First-principles data

tritin tetraoxide [P42/mbc]
functional: r²SCAN
volume: 16.8 A^3/atom

YZnPO [R-3m]
functional: HSE
volume: 16.5 A^3/atom

BaSr7Ac8Ga8Ti8O48 [F-43m]
functional: PBE0
volume: 12.1 A^3/atom

Ti4N5 [Cmcm]
functional: r²SCAN
volume: 9.8 A^3/atom

OsIrAlSi3 [Aea2]
functional: r²SCAN
volume: 14.5 A^3/atom

Zr5ReOs4 intermetallic [R-3m]
functional: GGA-PBEsol
volume: 17.2 A^3/atom

KBaBi2O6 [Fm-3m]
functional: r²SCAN
volume: 15.6 A^3/atom

barium lead bismuth oxide (Ba4PbBi3O12) [R-3]
functional: r²SCAN
volume: 16.4 A^3/atom